## K2B12H3I9 (R3)
r2SCAN results
formation energy per atom: -0.48 eV/atom

## PdAg4Cd2In2 (Fmmm)
r2SCAN results
formation energy per atom: -0.13 eV/atom

## SrCa2Cd (Cmcm)
PBEsol results
formation energy per atom: -0.17 eV/atom

## Cs4RbVO4 (I41/a)
r2SCAN+rVV10 results
formation energy per atom: -1.83 eV/atom

## pyrite-type cobalt ditelluride
r2SCAN results
formation energy per atom: -0.14 eV/atom
measured: CoTe2 (Pnnm): formation enthalpy -19.5 kcal/mol, or -0.282 eV/atom (measured at 603-723 K, corrected to 298 K with estimated heat capacity change, emf cell)

## SiSeS (I212121)
r2SCAN+rVV10 results
formation energy per atom: -0.62 eV/atom

## Re4Tc (P63/mmc)
r2SCAN results
formation energy per atom: 0.01 eV/atom

## Ni3ZnGaGe (P-6m2)
r2SCAN results
formation energy per atom: -0.29 eV/atom

## YHSe (P-6m2)
r2SCAN+rVV10 results
formation energy per atom: -1.69 eV/atom

## KZnScS3 (Cmcm)
r2SCAN+rVV10 results
formation energy per atom: -1.67 eV/atom

## BaMn2N2 (I4/mmm)
r2SCAN results
formation energy per atom: -0.67 eV/atom

## LiZr2RhIn2 (P4/mmm)
r2SCAN results
formation energy per atom: -0.50 eV/atom

## Li3Th2AgSi4 (C222)
r2SCAN results
formation energy per atom: -0.50 eV/atom

## RhZr2N2 (I4/mmm)
r2SCAN results
formation energy per atom: -1.64 eV/atom

## Cs2TlBiCl6 (R-3)
r2SCAN+rVV10 results
formation energy per atom: -1.72 eV/atom

## Ti2AuN MAX phase
r2SCAN results
formation energy per atom: -1.21 eV/atom

## BiPaO4 (R-3m)
r2SCAN results
formation energy per atom: -2.85 eV/atom

## ordered PbMg0.5Zn0.5Te2 (P3m1)
r2SCAN+rVV10 results
formation energy per atom: -0.57 eV/atom

## Cs2AgGeBr4Cl2 (I4/mmm), no spin
r2SCAN+rVV10 results
formation energy per atom: -1.32 eV/atom

## MoPoSe2 (P-6m2)
r2SCAN+rVV10 results
formation energy per atom: -0.45 eV/atom

## HfTi2N2 (Cmmm)
r2SCAN results
formation energy per atom: -1.46 eV/atom

## TlSnBi (Imm2)
r2SCAN results
formation energy per atom: 0.10 eV/atom

## CaCdS2 (R-3m)
HSE06 results
formation energy per atom: -1.47 eV/atom

## Yb2TlGe2 (P4/mbm)
r2SCAN results
formation energy per atom: -0.62 eV/atom

## K2Pb2Se3 (I213)
r2SCAN results
formation energy per atom: -0.93 eV/atom

## AcH3 (actinium trihydride) (P63/m)
r2SCAN results
formation energy per atom: -0.56 eV/atom

## LaAcBr6 (P-6)
r2SCAN+rVV10 results
formation energy per atom: -2.34 eV/atom

## A15 Zr3Au (Pm-3n)
r2SCAN results
formation energy per atom: -0.38 eV/atom

## tetragonal ZrOS (P4/nmm)
r2SCAN results
formation energy per atom: -2.78 eV/atom

## Sr3Rh4Sn4 (I-43m)
r2SCAN results
formation energy per atom: -0.70 eV/atom

## Rb2LiGaF6 (P4/mmm)
r2SCAN results
formation energy per atom: -3.05 eV/atom

## Nb2VN3 (P-62m)
r2SCAN results
formation energy per atom: -1.29 eV/atom